WSi2 in I4/mmm, C11b structure, under a constant hydrostatic pressure of 4 GPa, in tension along [001], other stresses relaxed, stress and strain counted from the hydrostatic state | DFT-r2SCAN (remark: past the first instability in r2SCAN) | shortest W-Si distance (among the unstrained crystal's neighbours, at the highest stress): 2.61 Å | longest W-Si distance (among the unstrained crystal's neighbours, at the highest stress): 3.14 Å | shortest Si-Si distance (among the unstrained crystal's neighbours, at the highest stress): 2.78 Å | longest Si-Si distance (among the unstrained crystal's neighbours, at the highest stress): 2.85 Å